Computed values

At the r2SCAN meta-GGA level, La3NiRu in Pmmn shows a Ru 4d electron count per atom (filled states) of 7.4 and a barycentre of the filled part of the Ru 4d band referenced to the Fermi energy of -1.93 eV.
At the r2SCAN+rVV10 level, calcium bismuth nitride (Ca9Bi3N2) in P-3m1 shows an incompressibility of 46 GPa.